fluorite-type LuH2 (space group Fm-3m)
functional: PBE
bulk elastic modulus: 92 GPa

cubic NiZnSb (space group F-43m), +1.5% axial strain along [111] at fixed cross-section
functional: LDA
density of states N(E) averaged over approximately E_F ± 0.2 eV: 0.381 states/eV per atom
average electron speed at the Fermi level: 8.255 10⁵ m/s

tetragonal Li2BaGa2 (space group I4/mmm)
functional: PET-OMAD-S (machine-learned potential)
bulk elastic modulus: 27 GPa

smithsonite (ZnCO3) (space group R-3c), +1% uniaxial strain along [1-100]
functional: PET-MAD-S 1.6 (machine-learned potential)
energy difference ΔE with respect to the unstrained lattice: 0.508 meV/atom
uniaxial stress (+ tensile, − compressive): 1.770 GPa